| compound | space group | theory | result |
|---|---|---|---|
| Ca2Ag12Al5 | R-3m | r2SCAN | absorptive part of the interband relative permittivity at 3 eV 6.8; absorptive part of the interband relative permittivity at 5 eV 4.5 |
| Ni3RhGe4 | Pm | r2SCAN | absorptive part of the interband relative permittivity at 0.5 eV 55; absorptive part of the interband relative permittivity at 0.75 eV 23; absorptive part of the interband relative permittivity at 1 eV 22; absorptive part of the interband relative permittivity at 1.25 eV 25; absorptive part of the interband relative permittivity at 1.5 eV 24; absorptive part of the interband relative permittivity at 2 eV 21 |
| NbMo2 | I4/mmm | r2SCAN | absorptive part of the interband relative permittivity at 0.5 eV 44; absorptive part of the interband relative permittivity at 0.75 eV 45; absorptive part of the interband relative permittivity at 1 eV 42; absorptive part of the interband relative permittivity at 1.25 eV 38; absorptive part of the interband relative permittivity at 1.5 eV 32; absorptive part of the interband relative permittivity at 2 eV 25 |
| ZrPt2Ag | I4/mmm | r2SCAN | absorptive part of the interband relative permittivity at 3 eV 17; absorptive part of the interband relative permittivity at 5 eV 13 |
| TiCo2Zn | P4/mmm | r2SCAN | absorptive part of the interband relative permittivity at 3 eV 22; absorptive part of the interband relative permittivity at 5 eV 9.7 |
| CaNiGeH | P4/nmm | r2SCAN | absorptive part of the interband relative permittivity at 3 eV 6.4; absorptive part of the interband relative permittivity at 5 eV 6.4 |
| La2CuAuAl6 | P4mm | r2SCAN | absorptive part of the interband relative permittivity at 3 eV 16; absorptive part of the interband relative permittivity at 5 eV 8.3 |
| HfNb2Mo8 | C2/m | r2SCAN | absorptive part of the interband relative permittivity at 3 eV 22; absorptive part of the interband relative permittivity at 5 eV 18 |
| CoNiPd2As2 | Ibam | r2SCAN | absorptive part of the interband relative permittivity at 3 eV 15; absorptive part of the interband relative permittivity at 5 eV 5.3 |
| Sc2Au4Zn5 | Fmmm | r2SCAN | absorptive part of the interband relative permittivity at 3 eV 13; absorptive part of the interband relative permittivity at 5 eV 8.2 |
| Ba3YBi2O9 | P-3m1 | r2SCAN | absorptive part of the interband relative permittivity at 3 eV 2.3; absorptive part of the interband relative permittivity at 5 eV 1.1 |
| Sc2Pd4GaAl | P-3m1 | r2SCAN | absorptive part of the interband relative permittivity at 0.5 eV 92; absorptive part of the interband relative permittivity at 0.75 eV 33; absorptive part of the interband relative permittivity at 1 eV 20; absorptive part of the interband relative permittivity at 1.25 eV 17; absorptive part of the interband relative permittivity at 1.5 eV 11; absorptive part of the interband relative permittivity at 2 eV 7.2 |
| La2SI2 | R-3m | r2SCAN+rVV10 | absorptive part of the interband relative permittivity at 0.5 eV 54; absorptive part of the interband relative permittivity at 0.75 eV 23; absorptive part of the interband relative permittivity at 1 eV 6.1; absorptive part of the interband relative permittivity at 1.25 eV 3.1; absorptive part of the interband relative permittivity at 1.5 eV 2.4; absorptive part of the interband relative permittivity at 2 eV 6.2 |
| Ba3Pt7Cu2 | R-3m | r2SCAN | absorptive part of the interband relative permittivity at 3 eV 11; absorptive part of the interband relative permittivity at 5 eV 6.5 |
| Hf4BN3 | Pm-3m | r2SCAN | absorptive part of the interband relative permittivity at 3 eV 6.3; absorptive part of the interband relative permittivity at 5 eV 7.1 |
| Y5CuAu4 | P4/mmm | r2SCAN | absorptive part of the interband relative permittivity at 3 eV 6.5; absorptive part of the interband relative permittivity at 5 eV 7.3 |
| TaIr3 | P63/mmc | r2SCAN | absorptive part of the interband relative permittivity at 3 eV 31; absorptive part of the interband relative permittivity at 5 eV 16 |
| Y2Au4Zn5 | Fmmm | r2SCAN | absorptive part of the interband relative permittivity at 3 eV 10; absorptive part of the interband relative permittivity at 5 eV 6.7 |
| RhPd2In6 | P-3m1 | r2SCAN | absorptive part of the interband relative permittivity at 3 eV 11; absorptive part of the interband relative permittivity at 5 eV 4.4 |
| HfRhPt | P63/mmc | r2SCAN | absorptive part of the interband relative permittivity at 3 eV 20; absorptive part of the interband relative permittivity at 5 eV 13 |
| Sc4PdAg2Al | R-3m | r2SCAN | absorptive part of the interband relative permittivity at 3 eV 8.4; absorptive part of the interband relative permittivity at 5 eV 9.1 |
| Ba2Rh3Ge | R-3m | r2SCAN | absorptive part of the interband relative permittivity at 3 eV 11; absorptive part of the interband relative permittivity at 5 eV 7.1 |
| Sr2Pt2Ag | C2/c | r2SCAN | absorptive part of the interband relative permittivity at 0.5 eV 35; absorptive part of the interband relative permittivity at 0.75 eV 30; absorptive part of the interband relative permittivity at 1 eV 23; absorptive part of the interband relative permittivity at 1.25 eV 15; absorptive part of the interband relative permittivity at 1.5 eV 14; absorptive part of the interband relative permittivity at 2 eV 12 |
| CaMg9Ag2 | I41/amd | r2SCAN | absorptive part of the interband relative permittivity at 3 eV 4.9; absorptive part of the interband relative permittivity at 5 eV 1.4 |
| Y2Cu6Ga | P-3m1 | r2SCAN | absorptive part of the interband relative permittivity at 0.5 eV 89; absorptive part of the interband relative permittivity at 0.75 eV 66; absorptive part of the interband relative permittivity at 1 eV 46; absorptive part of the interband relative permittivity at 1.25 eV 42; absorptive part of the interband relative permittivity at 1.5 eV 30; absorptive part of the interband relative permittivity at 2 eV 13 |
| CaPd5In2 | Immm | r2SCAN | absorptive part of the interband relative permittivity at 0.5 eV 81; absorptive part of the interband relative permittivity at 0.75 eV 42; absorptive part of the interband relative permittivity at 1 eV 25; absorptive part of the interband relative permittivity at 1.25 eV 23; absorptive part of the interband relative permittivity at 1.5 eV 25; absorptive part of the interband relative permittivity at 2 eV 19 |
| Sr3Sb2O | Cmcm | r2SCAN+rVV10 | absorptive part of the interband relative permittivity at 0.5 eV 6.5; absorptive part of the interband relative permittivity at 0.75 eV 2.0; absorptive part of the interband relative permittivity at 1 eV 1.3; absorptive part of the interband relative permittivity at 1.25 eV 1.1; absorptive part of the interband relative permittivity at 1.5 eV 0.84; absorptive part of the interband relative permittivity at 2 eV 0.69 |
| CoIr2Ge4 | C2/m | r2SCAN | absorptive part of the interband relative permittivity at 0.5 eV 21; absorptive part of the interband relative permittivity at 0.75 eV 16; absorptive part of the interband relative permittivity at 1 eV 17; absorptive part of the interband relative permittivity at 1.25 eV 14; absorptive part of the interband relative permittivity at 1.5 eV 15; absorptive part of the interband relative permittivity at 2 eV 16 |
| ordered RhIn0.8Ga0.2 | P4/mmm | r2SCAN | absorptive part of the interband relative permittivity at 0.5 eV 53; absorptive part of the interband relative permittivity at 0.75 eV 28; absorptive part of the interband relative permittivity at 1 eV 22; absorptive part of the interband relative permittivity at 1.25 eV 19; absorptive part of the interband relative permittivity at 1.5 eV 17; absorptive part of the interband relative permittivity at 2 eV 14 |
| HfAg2Zn3 | P6/mmm | r2SCAN | absorptive part of the interband relative permittivity at 0.5 eV 61; absorptive part of the interband relative permittivity at 0.75 eV 67; absorptive part of the interband relative permittivity at 1 eV 40; absorptive part of the interband relative permittivity at 1.25 eV 27; absorptive part of the interband relative permittivity at 1.5 eV 24; absorptive part of the interband relative permittivity at 2 eV 17 |
| Ca2Rh2Al | Immm | r2SCAN | absorptive part of the interband relative permittivity at 0.5 eV 21; absorptive part of the interband relative permittivity at 0.75 eV 14; absorptive part of the interband relative permittivity at 1 eV 13; absorptive part of the interband relative permittivity at 1.25 eV 19; absorptive part of the interband relative permittivity at 1.5 eV 11; absorptive part of the interband relative permittivity at 2 eV 12 |
| Ca3Ni4Al4 | I-43m | r2SCAN | absorptive part of the interband relative permittivity at 3 eV 8.4; absorptive part of the interband relative permittivity at 5 eV 4.7 |